Calculated properties

gas-phase reaction [ZnHBr]2 → 2 ZnHBr; a collision-limit estimate on CCSD(T)//PBE0-D3(BJ) (remark: not checked against measurements); maximum possible log10 k∞ at 200 °C, k∞ in s⁻¹: 8.1; maximum possible log10 k∞ at 300 °C, k∞ in s⁻¹: 9.6; maximum possible log10 k∞ at 400 °C, k∞ in s⁻¹: 10.6
gas-phase reaction Al(OEt)3 → Al(OEt)2 + OEt; a collision-limit estimate on ωB97M-V//PBE0-D3(BJ) (remark: not checked against measurements); maximum possible log10 k∞ at 200 °C, k∞ in s⁻¹: -32.3; maximum possible log10 k∞ at 300 °C, k∞ in s⁻¹: -23.0; maximum possible log10 k∞ at 400 °C, k∞ in s⁻¹: -16.4
gas-phase reaction GeH2Br2 → GeH2Br + Br; a collision-limit estimate on ωB97M-V//PBE0-D3(BJ) (remark: not checked against measurements); maximum possible log10 k∞ at 200 °C, k∞ in s⁻¹: -18.6; maximum possible log10 k∞ at 300 °C, k∞ in s⁻¹: -12.4; maximum possible log10 k∞ at 400 °C, k∞ in s⁻¹: -8.1
gas-phase reaction [Ag(OH)]2 → 2 Ag(OH); a collision-limit estimate on ωB97M-V//PBE0-D3(BJ) (remark: not checked against measurements); maximum possible log10 k∞ at 200 °C, k∞ in s⁻¹: -2.1; maximum possible log10 k∞ at 300 °C, k∞ in s⁻¹: 1.3; maximum possible log10 k∞ at 400 °C, k∞ in s⁻¹: 3.6